First-principles data

Calculations on VNiGe(001) surface (space group Pnma) (10.5 Å film) with HSE06 hybrid DFT yield an E_vac − E_F of 4.50 eV.
Calculations on the neutral point defect Vac_Co in CoIn2O4 (space group Fd-3m) (28-atom cell) with r2SCAN meta-GGA yield a mean outward NN displacement Δr around the defect of 0.179 angstrom and a maximum host-atom displacement Δr_max of 0.192 angstrom.
Calculations on the point defect Al_Ge (site 1 of 6) in Ge3Si (space group R3m) (1 in 24) with r2SCAN meta-GGA yield a substitution energy of 0.35 eV.
Calculations on TaVFe4 (space group F-43m) with WC (remark: doubtful: the result may owe much to the strain of another method's geometry) yield a largest local spin magnetic moment μ_spin of 1.586 μ_B.